- Sr2CuN2 in I4/mmm: r2SCAN+rVV10 (remark: the magnetic order is undecided) magnetization M 0.00 μB/atom
- Sn5Nb3O12F in P63/m: r2SCAN ρ_calc 4.95 g/cc, E_hull (compound itself excluded from the hull) 224 meV per atom, E_coh 5.37 eV per atom
- ordered In0.5Al0.5Sb in P-4m2, No. 115: r2SCAN+rVV10 effective static dielectric constant seen by a point charge 13.7
- ordered In0.2Ga0.8Sb in R3m, No. 160: r2SCAN+rVV10 V/N 29.7 Å³/atom
- β-K2SO4-type thallium selenate, gap: G0W0, wavelength: 589, thickness: 500: r2SCAN+rVV10 with independent particles and G0W0's gap variation of the optical absorption onset with polarisation 0.09 eV, absorption coefficient at 589 nm 0.00 per μm, theoretical maximum solar cell efficiency for a film 500 nm thick 0.0 %, ε∞ (IPA) 3.76, Abbe value 34.6
- ZnMn2Te4 in Fd-3m, (210) surface: r2SCAN surface energy γ 0.39 J/m²
- Co3FeLa4O12 in P-1, No. 2: r2SCAN+U E_f -2.62 eV per atom
- As4PbSr4 in P-43n, No. 218: r2SCAN+rVV10 V/N 31.2 Å³/atom
- Y15GaZr16O56 in R-3m: r2SCAN E_f -3.71 eV per atom
- Co5Ga6 in Immm, No. 71: r2SCAN ρ_calc 8.68 g/cc, E_hull (compound itself excluded from the hull) 11 meV per atom, E_coh 3.88 eV per atom, electronic density of states at the Fermi level N(EF) 0.40 per eV per atom
- monoclinic gallium(III) sulfide in Cc, No. 9: r2SCAN high-frequency dielectric constant ε∞ 5.57, frequency of the lowest Γ-point optical mode 74 1/cm, maximum zone-center phonon frequency with LO-TO splitting 428 1/cm [measured: Ga2S3 (γ, F-43m): electronic permittivity = 5.8 (298 K, infrared reflectivity)]
- Ca3Ga4O9 in P-1, No. 2: HSE06 calculated band gap 4.69 eV
- RuSi31 in Cm, No. 8: r2SCAN E_f 0.05 eV per atom
- Mg11NiY in C2/m, No. 12: r2SCAN ρ_calc 2.44 g/cc, E_hull (compound itself excluded from the hull) 35 meV per atom, E_coh 2.16 eV per atom, electronic density of states at the Fermi level N(EF) 0.53 per eV per atom
- C8MoN32Si15 in P1, No. 1: r2SCAN V/N 13.2 Å³/atom
- HgO2Sr in R-3m, No. 166: HSE06 calculated band gap 4.02 eV
- F48K8Li8Pb7Ta in C2, No. 5: PBE0 ρ_calc 3.97 g/cc, E_hull (compound itself excluded from the hull) 21 meV per atom
- Pd5V4 in Immm, No. 71: r2SCAN average energy of a set of vacancies 1.54 eV
- SbSeY2 in R-3m, No. 166: r2SCAN+rVV10 elastic shear modulus 45 GPa, elastic modulus (E) 113 GPa
- AsCuHfSi in P4/nmm, No. 129: r2SCAN+rVV10 E_f -0.61 eV per atom
- AgCu4Sm(111) surface in F-43m, No. 216, slab: large: RPBE H2O adsorption energy (RPBE) -0.63 eV, NH3 adsorption energy (RPBE) -0.67 eV, ΔE_H2O* − ΔE_NH3* calculated with RPBE 0.04 eV
- Ca6MnO8 in Fm-3m, No. 225: r2SCAN elastic shear modulus 77 GPa, elastic modulus (E) 189 GPa
- BF5Mn in C2/c, No. 15, neutral Mn monovacancy (V_Mn): r2SCAN+U vacancy-induced Δμ_tot 3 μB
- Ir5LiSc6 in Immm, No. 71: r2SCAN E_f -0.99 eV per atom